Computed values

LDA predicts that ZrSiGe$_2$ in #38 has a DOS near E$_F$ (about ±0.2 eV) of 0.438 states/eV per atom and a mean magnitude of the group velocity on the Fermi surface of 4.533 10⁵ m/s.